Task: estimate the r2SCAN+rVV10 result for the reaction O-WF5* + GeH4 → O-WHF4* + GeH3F (ligand swap with a co-reactant; following O-H* + WF6 → O-WF5* + HF; the grafted W is bonded to one O of the surface) on α-cristobalite SiO2(101) with 4.9 single silanols per nm² (1.63 nm² cell) (remark: not checked against measurements).
Answer: precursor-state adsorption energy before reaction (negative = bound) -0.28 eV, overall reaction energy, from separated reactants to separated products 1.34 eV, E(separated products, best site found) − E(separated reactants) 1.18 eV, pre-desorption reaction energy, from separated reactants to adsorbed products 0.54 eV and energy required to desorb the gaseous product 0.80 eV

Q: What does r2SCAN+rVV10 give for the reaction AlCl3(g) → AlCl2* + Cl* (dissociative adsorption) at the two atoms of one dimer (bare Si and bare Si) on otherwise chlorine-covered, 2×1-reconstructed (001) surface of silicon (2.36 nm² cell) (remark: not checked against measurements)?
A: The energy of adsorption of the unreacted species (exothermic taken as negative) is -1.98 eV and the E_rxn of the product vs. separated reactants is -1.97 eV.

Task: estimate the r2SCAN+rVV10 result for the etch step (*Ge)(*GeH)(*Si)SiH + HCl(g) → (*Ge)(*GeH)(*Si)SiCl + H2(g) (HCl replacing H) on 2×1-reconstructed Si0.5Ge0.5(100) surface, one H per dimer atom (at a site where one Si atom starts bonded to H at 1.49, Si at 2.36, Ge at 2.40, Ge at 2.45 Å, 1.22 nm² cell) (remark: not checked against measurements; one random arrangement of the alloy).
Answer: adsorption energy of the unreacted molecule (negative = exothermic) -0.17 eV, net reaction energy including product desorption, relative to the separated reactants -0.86 eV, energy of the adsorbed product state with respect to the separated reactants -0.89 eV and E_des(product) 0.03 eV